First-principles data

orthorhombic CaScNi$_{2}$Al$_{4}$ in Amm2, orthorhombic by DFT-LDA -> electronic density of states near the Fermi level (within about 0.4 eV) 0.505 states/eV per atom
double perovskite MgLa$_{2}$TiO$_{6}$, Ce$_{\mathrm{La}}$ defect, site fraction 1/8 by DFT (PBEsol) -> net μ$_{spin}$ per cell 1 Bohr magnetons, largest local spin magnetic moment μ$_{spin}$ 0.779 Bohr magnetons
La2Cu4Ga3Sn in P-4m2, neutral Cu-on-Ga antisite (5-fold site), 30-atom cell by DFT (PBEsol) -> electronic density of states near the Fermi level (within about 0.4 eV) 0.553 states/eV per atom
monoclinic Tl$_{2}$ReCl$_{2}$Br$_{4}$ in C2/m, monoclinic by DFT (PBEsol) (remark: not the ground state) -> magnetization M 0.33 μ_B/atom
VNi2Al in P4/mmm by hybrid DFT (HSE06) -> electronic density of states near the Fermi level (within about 0.4 eV) 0.623 states/eV per atom
IrGaGe2 in Cmcm, (110) surface, 3.6 Å film by hybrid DFT (HSE06) -> work function 4.36 eV
triclinic Sr$_{3}$PtSn$_{3}$ in P-1, triclinic, Al$_{\mathrm{Sn}}$ defect (next to 1 Pt and 1 Sn), site fraction 1/12 by DFT (PBEsol) -> substitutional energy 0.96 eV
tetragonal RuIrCo in I4mm, tetragonal, Pd$_{\mathrm{Ru}}$ defect, site fraction 1/9 by DFT (r2SCAN) -> substitutional energy 0.25 eV
orthorhombic Ti$_{3}$Pt$_{2}$Si$_{3}$ in Cmcm, orthorhombic by hybrid DFT (HSE06) -> electronic density of states near the Fermi level (within about 0.4 eV) 0.411 states/eV per atom
orthorhombic W$_{2}$SiGe$_{3}$ in Amm2, orthorhombic by TASK -> electronic density of states near the Fermi level (within about 0.4 eV) 0.292 states/eV per atom
Al6Cu2CoIr in P3m1, Ni on the Cu site (next to 8 Al and 3 Co), doped with 12.5% nickel by DFT (PBEsol) -> electronic density of states near the Fermi level (within about 0.4 eV) 0.312 states/eV per atom
(11-20)-oriented NiAs-type titanium monosulfide surface, 14.4 Å thick film by DFT (r2SCAN) -> mean nearest-neighbour distance 2.425 Å, film thickness measured between the outermost atomic centers 13.41 Å, shortest nearest-neighbor distance 2.296 Å
(001)-oriented monoclinic Au$_{2}$CuSn$_{4}$ surface in C2/m, monoclinic, 17.6 Å thick film by DFT (PBEsol) -> work function 4.39 eV
monoclinic Mg$_{2}$LaPt$_{2}$ in P2/m, monoclinic, Sn$_{\mathrm{Mg}}$ defect, site fraction 1/12 by DFT (r2SCAN) -> substitutional energy -0.05 eV
(100)-oriented tetragonal SrCuIn$_{3}$ surface in I4mm, tetragonal, 6.7 Å thick film by DFT (PBEsol) -> work function 3.76 eV
(101)-oriented tetragonal Ta$_{4}$CoP surface in P4/mcc, tetragonal, 5.7 Å thick film by BEEF-vdW -> calculated band gap 0.00 eV
orthorhombic ZrNb$_{2}$MoS$_{8}$ in Imm2, orthorhombic, H$_{\mathrm{i}}$[0] defect, 24-atom simulation cell by rVV10 (remark: doubtful) -> electronic density of states near the Fermi level (within about 0.4 eV) 0.539 states/eV per atom, net μ$_{spin}$ per cell 0.691 Bohr magnetons, largest local spin magnetic moment μ$_{spin}$ 0.111 Bohr magnetons
Y4InS2 in P21/m, Ga substituting for In, 1 in 4 by r2SCAN-L -> electronic density of states near the Fermi level (within about 0.4 eV) 0.623 states/eV per atom
YAgSe2 in P-421m, (100) surface, 13.2 Å film by hybrid DFT (HSE06) -> surface energy γ 0.48 J/m²
W2N in P63/mmc, neutral Xe interstitial, 24-atom cell by hybrid DFT (HSE06) -> electronic density of states near the Fermi level (within about 0.4 eV) 0.272 states/eV per atom
Rb$_{3}$NiO$_{2}$, thin film exposing the (100) face, thickness of about 9 Å, with substitution of the outermost Rb by Cs by HISS -> magnetization M 0.17 μ_B/atom
BaCuCrAs2 in No. 119 by DFT (r2SCAN) -> a 4.130 Å, c 12.95 Å
(001)-oriented monoclinic RhPt$_{8}$Al$_{2}$ surface in C2/m, monoclinic, 11.8 Å thick film by DFT (r2SCAN) -> work function 4.81 eV
tetragonal Rb$_{2}$InBr$_{5}$ in P4/mmm, tetragonal by B3LYP -> calculated band gap 3.09 eV
trigonal TiNbCAs in P-3m1, trigonal by r2SCAN+rVV10 -> electronic density of states near the Fermi level (within about 0.4 eV) 0.269 states/eV per atom
tetragonal MnFe$_{3}$Pt$_{2}$Al$_{6}$ in I4mm, tetragonal by PBEsol+DMFT -> largest long-lived d-shell local moment in the paramagnetic state 1.863 Bohr magnetons, largest instantaneous d-electron local moment 2.467 Bohr magnetons, quasiparticle mass renormalization 2.552
monoclinic Y$_{5}$Ga$_{3}$ in C2/m, monoclinic, V$_{\mathrm{Y}}$[0] defect (site 4 of 4), Y-rich environment, 32 atoms per supercell by DFT-LDA (remark: doubtful: it includes the strain energy of another functional's geometry) -> defect formation energy 2.87 eV
monoclinic strontium tungstate in C2/c, monoclinic, Ta$_{\mathrm{Sr}}$ defect, site fraction 1/4 by TASK -> net μ$_{spin}$ per cell 0.999 Bohr magnetons, largest local spin magnetic moment μ$_{spin}$ 0.291 Bohr magnetons
TaNbV2O10 in P1, neutral O vacancy (site 1 of 10), 28-atom cell by hybrid DFT (HSE06) -> calculated max. energy gap near E$_{F}$ 2.291 eV, calculated highest occupied to lowest unoccupied eigenvalue gap 2.291 eV, net μ$_{spin}$ per cell 2 Bohr magnetons, largest local spin magnetic moment μ$_{spin}$ 0.798 Bohr magnetons
trigonal In$_{2}$GaAl$_{3}$Sb$_{6}$ in P3m1, trigonal, V$_{\mathrm{In}}$[0] defect (site 2 of 2), 36-atom supercell, referenced to the pure elements by DFT (r2SCAN) (remark: doubtful) -> defect formation energy 2.42 eV
cubic Ti$_{6}$Rh$_{7}$Al$_{16}$ in Fm-3m, cubic, Ni$_{\mathrm{Rh}}$ defect (site 1 of 2), site fraction 1/7 by r2SCAN+rVV10 -> substitutional energy 0.66 eV
(010)-oriented monoclinic Ca$_{5}$S$_{4}$Se surface in C2/m, monoclinic, 6.0 Å thick film by DFT (PBEsol) -> ionization energy 4.02 eV